Calculated properties

Formula	Symmetry	Case	Method	Remark	Work function [eV]
LaGa3	C2/m	(001) surface, 6.9 Å film	hybrid DFT (HSE06)	-	4.05
monoclinic TaSn₃S₄Se₄	Pm	sheet, 2 ML	rVV10	doubtful	5.67
Mn2CoZn	F-43m	(110) surface, 4.0 Å film	DFT-PBEsol	-	4.21
hexagonal Sc₃RhIn₃Sn₂	P6̄2m	(101̄0) facet, t_film = 6.3 Å	DFT-PBEsol	-	3.98
Hf2Zr3C2N3	I4/mmm	(001) surface, 11.4 Å film	DFT-PBEsol	doubtful	2.22
tetragonal HfZrAg	I4mm	(1 0 0) facet, t_film = 6.4 Å	DFT-PBEsol	-	3.60
SrAuBi2	-	(100) film, about 7 Å thick (on the ordered crystal's own axes), with Eu for the outermost Sr	BEEF-vdW	-	3.95
tetragonal Mg₆RhAg	I4/mmm	(1 0 0) facet, t_film = 11.4 Å	DFT-PBEsol	-	3.95
tetragonal Mg₂Rh₂Al	P4/mbm	(1 0 0) facet, t_film = 12.6 Å	rMS-RPBEl	-	3.48
tetragonal Rh₃Pt	I4/mmm	(1 0 0) facet, t_film = 3.8 Å	vdW-DF-C09	-	5.37
tetragonal Ti₂Nb₂CN₃	P4mm	(1 1 0) facet, t_film = 10.8 Å	rev-vdW-DF2	-	3.60
tetragonal PtNi₅	P4/mmm	(1 0 1) facet, t_film = 12.5 Å	DFT-PBEsol	-	4.86
Pd₈Au₃	-	(100) film, ~8 Å thick ({510} of the parent cubic lattice), outermost Pd replaced by Pt	HSEsol	-	5.35
tetragonal SrRh₂Sn₂	I4/mmm	(1 0 1) facet, t_film = 12.3 Å	DFT-PBEsol	-	4.09
Co₂Ni	-	(001) film, ~10 Å thick ({100} of the parent cubic lattice), outermost Co replaced by Ru	DFT (r2SCAN)	-	4.86
trigonal Nb₃MoAl₂C₂	P3m1	(112̄0) facet, t_film = 7.7 Å	r2SCAN+SOC	-	3.65
cubic SrCaAuAg	F4̄3m	(1 1 0) facet, t_film = 7.9 Å	DFT (r2SCAN)	-	2.68
orthorhombic Ti₂Ni₂GeSi	Pmc2₁	(0 1 0) facet, t_film = 21.1 Å	r2SCAN-L	-	3.85
tetragonal YNb₂Ru₃	P4/mmm	(1 1 0) facet, t_film = 4.4 Å	DFT (r2SCAN)	-	3.96
orthorhombic Hf₂InB₂	Cmmm	(1 1 0) facet, t_film = 12.1 Å	DFT-PBEsol	-	3.69
monoclinic Pt₂NiCu₃	C2/m	(1 0 0) facet, t_film = 3.9 Å	DFT-PBEsol	-	5.09
SrCa4Au2	-	(001) film, about 8 Å thick (on the ordered crystal's own axes), with Ba for the outermost Ca	DFT (r2SCAN)	-	2.16
monoclinic La₈Al₂Ge	C2/m	(0 1 0) facet, t_film = 7.8 Å	HSEsol	-	3.18
monoclinic Ba₂Sr₆Ca	C2/m	(0 0 1) facet, t_film = 11.9 Å	HSEsol	-	2.23
La₈PdSn₂	-	(001) film, ≈13-Å-thick layer, indices in the ordered crystal's lattice basis	vdW-DF-cx	-	2.36
HfTiSe4	C2/m	sheet, 1 layer	DFT (LDA)	-	5.56
tetragonal Fe₄RhPd₄	I4/mmm	(1 0 0) facet, t_film = 7.9 Å	DFT (r2SCAN)	-	4.43
tetragonal TaNb₄Si₃	I4/mcm	(1 0 0) facet, t_film = 10.0 Å	HSEsol	-	4.37
trigonal Mg₆PtAg₂	P3̄m1	(101̄0) facet, t_film = 8.1 Å	r2SCAN+SOC	doubtful: the cells may differ in a second way, such as a distortion that only some of them made, so their differences needn't come from the stated change	3.77
tetragonal TiSiSb	P4/nmm	(1 0 0) facet, t_film = 9.0 Å	hybrid DFT (HSE06)	-	4.36
Zr4Co	Ibam	(010) surface, 12.6 Å film	DFT-PBEsol	-	3.52
tetragonal FeCoPtNi	I4̄m2	(1 0 0) facet, t_film = 3.7 Å	DFT (r2SCAN)	-	4.64